Calculated properties

LiNbOsAl [F-43m]
functional: r²SCAN
ratio of absorption cross-section to particle volume for a small sphere suspended in water at wavelengths of 400 to 700 nm: 14 μm²/μm³
ratio of absorption cross-section to particle volume for a small sphere suspended in water at wavelengths of 700 to 1350 nm: 6.2 μm²/μm³

tetragonal LaTaRu [P4/nmm]
functional: r²SCAN
ratio of absorption cross-section to particle volume for a small sphere suspended in water at wavelengths of 400 to 700 nm: 11 μm²/μm³
ratio of absorption cross-section to particle volume for a small sphere suspended in water at wavelengths of 700 to 1350 nm: 5.3 μm²/μm³

monoclinic Sr6IrZn [C2/m]
functional: r2SCAN+rVV10
ratio of absorption cross-section to particle volume for a small sphere suspended in water at wavelengths of 400 to 700 nm: 49 μm²/μm³
ratio of absorption cross-section to particle volume for a small sphere suspended in water at wavelengths of 700 to 1350 nm: 8.0 μm²/μm³

tetragonal CuIn5 [I4/mcm]
functional: r²SCAN
ratio of absorption cross-section to particle volume for a small sphere suspended in water at wavelengths of 400 to 700 nm: 5.3 μm²/μm³
ratio of absorption cross-section to particle volume for a small sphere suspended in water at wavelengths of 700 to 1350 nm: 1.3 μm²/μm³

orthorhombic Y3Zn4Ga4 [Immm]
functional: r²SCAN
ratio of absorption cross-section to particle volume for a small sphere suspended in water at wavelengths of 400 to 700 nm: 17 μm²/μm³
ratio of absorption cross-section to particle volume for a small sphere suspended in water at wavelengths of 700 to 1350 nm: 6.8 μm²/μm³

monoclinic La3Au2Sn4 [C2/m]
functional: r²SCAN
ratio of absorption cross-section to particle volume for a small sphere suspended in water at wavelengths of 400 to 700 nm: 14 μm²/μm³
ratio of absorption cross-section to particle volume for a small sphere suspended in water at wavelengths of 700 to 1350 nm: 5.8 μm²/μm³

triclinic Ta8Nb2Al [P-1]
functional: r²SCAN
ratio of absorption cross-section to particle volume for a small sphere suspended in water at wavelengths of 400 to 700 nm: 16 μm²/μm³
ratio of absorption cross-section to particle volume for a small sphere suspended in water at wavelengths of 700 to 1350 nm: 3.9 μm²/μm³

La3Ni2PtSn3 [P-62m]
functional: r²SCAN
ratio of absorption cross-section to particle volume for a small sphere suspended in water at wavelengths of 400 to 700 nm: 12 μm²/μm³
ratio of absorption cross-section to particle volume for a small sphere suspended in water at wavelengths of 700 to 1350 nm: 3.3 μm²/μm³

hexagonal Ca2PdIn3 [P63/mmc]
functional: r²SCAN
ratio of absorption cross-section to particle volume for a small sphere suspended in water at wavelengths of 400 to 700 nm: 21 μm²/μm³
ratio of absorption cross-section to particle volume for a small sphere suspended in water at wavelengths of 700 to 1350 nm: 5.2 μm²/μm³

Cu2Ge [P4/nmm]
functional: r²SCAN
ratio of absorption cross-section to particle volume for a small sphere suspended in water at wavelengths of 400 to 700 nm: 19 μm²/μm³
ratio of absorption cross-section to particle volume for a small sphere suspended in water at wavelengths of 700 to 1350 nm: 2.1 μm²/μm³

tetragonal ScAg8 [I4/mmm]
functional: r²SCAN
ratio of absorption cross-section to particle volume for a small sphere suspended in water at wavelengths of 400 to 700 nm: 21 μm²/μm³
ratio of absorption cross-section to particle volume for a small sphere suspended in water at wavelengths of 700 to 1350 nm: 3.7 μm²/μm³

trigonal Mn4Fe2Ga3 [P-3m1]
functional: r²SCAN
ratio of absorption cross-section to particle volume for a small sphere suspended in water at wavelengths of 400 to 700 nm: 18 μm²/μm³
ratio of absorption cross-section to particle volume for a small sphere suspended in water at wavelengths of 700 to 1350 nm: 7.1 μm²/μm³